Calculated properties

[SevenNet-0 (machine-learned potential)] CdGaSbTe (R3m), +1.5% biaxial strain in the (0001) plane (remark: without LO-TO splitting): highest-frequency Γ mode without LO–TO splitting = 158 cm-1